DFT results

## Cs4BaP6O18 (P31c)
DFT (r2SCAN) results
O 2p orbital occupancy per atom: 5.0
oxygen 2p band centre (filled states only, valence band top at zero): -2.40 eV

## Li3Y2ScTe6 (C2/m)
r²SCAN+rVV10 results
Y 4d orbital occupancy per atom: 1.9
Sc 3d orbital occupancy per atom: 1.6
scandium 3d band centre (filled states only, valence band top at zero): -2.11 eV
Te 5s orbital occupancy per atom: 1.7
tellurium 5s band centre (filled states only, valence band top at zero): -10.52 eV
Te 5p orbital occupancy per atom: 4.8

## Ti2Pd3Ag (P4mm)
DFT (r2SCAN) results
Ti 3d orbital occupancy per atom: 2.7
mean energy of the filled titanium 3d states measured from the Fermi level: -2.13 eV
Pd 4d orbital occupancy per atom: 9.3
mean energy of the filled palladium 4d states measured from the Fermi level: -3.38 eV
Ag 4d orbital occupancy per atom: 9.7
mean energy of the filled silver 4d states measured from the Fermi level: -5.26 eV

## AgPtRhO4 (Imma)
DFT (r2SCAN) results
Ag 4d orbital occupancy per atom: 9.8
silver 4d band centre (filled states only, valence band top at zero): -2.28 eV
Pt 5d orbital occupancy per atom: 7.7
platinum 5d band centre (filled states only, valence band top at zero): -4.24 eV
Rh 4d orbital occupancy per atom: 7.3
rhodium 4d band centre (filled states only, valence band top at zero): -2.25 eV